Calculated properties

We ran harmonic transition-state theory on RPBE//rev-vdW-DF2 on the reaction CH3CH2I* → CH2CH2I* + H* on Ru(0001) precovered with 2.0 CH2CHCHCH2 per nm² (1.02 nm² cell) (remark: the saddle is mainly another motion than the bond's breaking; further bonds break past the saddle) and found that its log10(k_f/s⁻¹) at 200 °C is 8.7, its log10(k_f/s⁻¹) at 300 °C is 9.4 and its log10(k_f/s⁻¹) at 400 °C is 9.8.
When the reaction Ru(acac)2(CO)2* → Ru(acac)(CO)2* + acac* on Al-terminated RuAl(100) precovered with 22.3 Ru per nm² (1.61 nm² cell, acac: acetylacetonate) is calculated with harmonic transition-state theory on optB88-vdW//rev-vdW-DF2 (remark: the same calculation in rev-vdW-DF2 missed its lab check on clean surfaces' barriers; the program warned about an electronic state; the search may have missed a lower arrangement of the layer; DFT didn't follow the whole path; may be too fast, as any rise to the separated fragments isn't counted), the log10(k_f/s⁻¹) at 200 °C is 7.3, the log10(k_f/s⁻¹) at 300 °C is 8.2, the log10(k_f/s⁻¹) at 400 °C is 8.9 and the log₁₀ of the surface reaction probability per collision from the gas phase at 300 °C is 0.0.
When the reaction Ir(acac)(CO)2* → Ir(CH3C(O)CC(CH3)O)(CO)2* + H* on Ir(111) precovered with 11.2 Al per nm² (1.61 nm² cell, acac: acetylacetonate) is calculated with harmonic transition-state theory on RPBE//rev-vdW-DF2 (remark: the surface itself rearranges; a bond is so stretched that an adsorbate may be little more than its pieces; the layer rearranges into a higher form than its reference, and a lower one may exist; it may split as it lands; the barrier may be far too high, as the path may not begin at the reactant's lowest pose; the search may have missed a lower arrangement of the layer; the barrier may be too low, as DFT didn't follow the whole path; may be too fast, as any rise to the separated fragments isn't counted), the log10(k_f/s⁻¹) at 200 °C is -4.5, the log10(k_f/s⁻¹) at 300 °C is -1.6 and the log10(k_f/s⁻¹) at 400 °C is 0.5.
We ran harmonic transition-state theory on r²SCAN+rVV10//rev-vdW-DF2 on the reaction CH3C(CH)O* → CH3CCH* + O* on Al-terminated NiAl(100) (remark: the same calculation in rev-vdW-DF2 missed its lab check on barriers; the surface itself rearranges) and found that its log10(k_f/s⁻¹) at 200 °C is 4.2, its log10(k_f/s⁻¹) at 300 °C is 5.5, its log10(k_f/s⁻¹) at 400 °C is 6.5 and its common logarithm of the rate constant of the back reaction in s⁻¹ per site, at 300 °C and unit coverages is -0.2.